Compound, Case, Theory, Remark, out-of-plane polarization at the film center normalized to the bulk value [%]
"Mo/o-Hf0.5Zr0.5O2/Mo stack in short circuit ((001)-oriented Pca2_1 film, (110)-oriented metal)", "8 cation layers thick, ordered alloy under +2% biaxial strain, bcc Mo strained to match the film, abrupt interfaces, single domain, polarization relative to cubic fluorite", r²SCAN+rVV10, not checked against measurements, 102
"Ru/o-Hf0.5Zr0.5O2/Ru stack in short circuit ((111)-oriented Pca2_1 film, (0001)-oriented metal)", "6 cation planes thick, ordered alloy, hcp Ru strained to fit the film, abrupt single-domain model, polarization counted from cubic fluorite, with 1 O added for each outermost cation at its top interface, polarized toward the top interface", r²SCAN+rVV10, not checked against measurements, 124